DFT results

compound	symmetry	functional	result
HgCrF6	P-1	r2SCAN+U	energy above hull 0.0 meV/atom; density 5.59 g/cm³; formation energy with spin-orbit coupling -2.258 eV/atom
IrRu2W	Cmcm, No. 63	r2SCAN meta-GGA	field gradient Vzz (Ir) -8.96 ×10²¹ V/m²; field gradient's asymmetry (Ir) 0.21; quadrupole coupling size (Ir) 177 MHz; highest NQR line (Ir) 89.0 MHz